Zn2GaAl (space group C2/m, #12), at 8 GPa by r2SCAN => density of states N(E) averaged over approximately E_F ± 0.2 eV 0.271 states/eV per atom, mean Fermi speed 14.48 10⁵ m/s
Sc2AgSn (space group Fm-3m) by HSE06 => density of states N(E) averaged over approximately E_F ± 0.2 eV 0.672 states/eV per atom, mean Fermi speed 3.062 10⁵ m/s
CaMg2Au3 (space group P4/mmm) by HSE12 => density of states N(E) averaged over approximately E_F ± 0.2 eV 0.269 states/eV per atom
1T-PdSe2, +2.25% shear strain between [0001] and [1-100] by r2SCAN => density of states N(E) averaged over approximately E_F ± 0.2 eV 0.371 states/eV per atom, mean Fermi speed 5.058 10⁵ m/s, strain energy E_s 0.477 meV per atom, shearing stress (τ) 0.294 GPa
SrRuIrAs2 (space group I-4m2), on the lattice of BaRuIrAs2 by OFR2 => density of states N(E) averaged over approximately E_F ± 0.2 eV 0.393 states/eV per atom
AlB2-type HfB2, +2% uniaxial strain along [1-100] by rVV10 => density of states N(E) averaged over approximately E_F ± 0.2 eV 0.098 states/eV per atom, strain energy E_s 6.608 meV per atom, uniaxial stress (+ tensile, − compressive) 10.43 GPa
Nb3Mo3AgAl (space group Pmm2, #25) by r2SCAN => density of states N(E) averaged over approximately E_F ± 0.2 eV 1.073 states/eV per atom
Zr2TiSSe5 (space group Cm), at 2 GPa by vdW-DF-cx => density of states N(E) averaged over approximately E_F ± 0.2 eV 0.160 states/eV per atom